NbSeSBr2 (P-1) by PBE+D3(BJ) -> directionally averaged hole effective mass (harmonic mean) 2.112 m0
Na6SO5 (P3) by DFT (PBEsol) (remark: doubtful) -> directionally averaged hole effective mass (harmonic mean) 2.469 m0
W2S3Se (Pmn21), sheet, 1 layer by DFT-LDA -> directionally averaged hole effective mass (harmonic mean) 0.449 m0
MgCdSn2O6 (No. 146) by DFT-LDA -> directionally averaged hole effective mass (harmonic mean) 2.044 m0, ΔE_mix vs. R-3 CdSnO3 and R-3 MgSnO3 5.983 meV per atom
Hg3Mg3Se4S2 (No. 8) by PBE+D3(BJ) -> directionally averaged hole effective mass (harmonic mean) 0.192 m0
3R-MoS2 (R3m), sheet, 2 layers by DFT-LDA -> directionally averaged hole effective mass (harmonic mean) 0.882 m0
KAgSiO3 (C2/c) by DFT (PBE) -> directionally averaged hole effective mass (harmonic mean) 1.159 m0
GaLuO3 (Cm) by WC (remark: doubtful) -> directionally averaged hole effective mass (harmonic mean) 1.211 m0